Crystal; Case; Theory; Remark; Total spin magnetization in charge state +1 [Bohr magnetons]; Shortest bond length of the C atom, to C, charge state +1 [Å]; IAO partial charge on C (charge state +1) [e]; Largest atomic Hirshfeld spin population, on C, charge state +1 [Bohr magnetons]
near-interface carbon interstitial in SiO2/4H-SiC(11-20); 0.9 Å into the 4H-SiC from interface 1, bonded to 1 C + 2 Si at charge +2, bonded to 1 C + 3 Si at charge -2; DFT-HSE06; "one site in one model; the defect moves or rebonds away from this site"; 1; 1.454; -0.60; 0.37